Computed values

With PBEsol+D3, we obtain for Au2Se4SiSr (space group I222, orthorhombic) an average electron effective mass of 0.24 mₑ.

With DFT-HSE06, we obtain for Rh_Hf⁰ in HfMnRhTi (space group P4mm, tetragonal) (32-atom cell) a density of states within about 0.4 eV of the Fermi energy of 0.344 states/eV per atom.

With PBEsol+DMFT, we obtain for Cl_Br⁰ in BrCl5MnRb2 (space group I4mm, tetragonal) (36-atom cell) a largest persistent d-electron local moment in the paramagnet of 3.280 Bohr magnetons and a maximum instantaneous local moment of a d shell of 3.489 Bohr magnetons.

Calculations on DyNbO4 (space group C2/c) with DFT-PBEsol yield a V/N of 12.1 Å3/atom.

Calculations on the (100) FrGaSSe surface (space group P-1, triclinic) (11.1 Å film) with DFT-r2SCAN yield an IP of 5.39 eV.

Calculations on the (110) BiGaGe2 surface (space group I-42d, tetragonal) (10.6 Å film) with DFT-r2SCAN yield an average nearest-neighbor distance of 2.537 Å, a z_max − z_min of the slab's atomic positions of 9.290 Å and a shortest interatomic distance of 2.436 Å.

Calculations on v_Hf⁰ in HfK2PbSe4 (space group P2/m, monoclinic) (32-atom cell, from the pure elements) with DFT-PBEsol yield a defect formation enthalpy ΔH_f of 6.16 eV.

Calculations on Sb substituting for Sn (site 3 of 6) in Sn6GeSi5 (space group Pm) (1 in 12) with SCAN+rVV10 yield a density of states within about 0.4 eV of the Fermi energy of 0.212 states/eV per atom.

With DFT-HSE06, we obtain for the (100) AlAs5Ga2In2 surface (space group I-4m2, tetragonal) (4.1 Å film) a calculated bandgap of 2.03 eV.

With DFT-HSE06, we obtain for the (11-20) AuBiIn2Sn surface (space group P3m1, trigonal) (9.0 Å film) (remark: doubtful: it includes the strain energy of another functional's geometry) a surface energy σ of 0.46 J m-2.

Calculations on CaCo2SiP (space group I4mm) with DFT-PBEsol yield a density of states within about 0.4 eV of the Fermi energy of 0.624 states/eV per atom.

With DFT (LDA), we obtain for the (100) ordered Hf0.5Ti0.5B2 surface (space group I-4m2, tetragonal) (9.5 Å film) a calculated bandgap of 0.00 eV.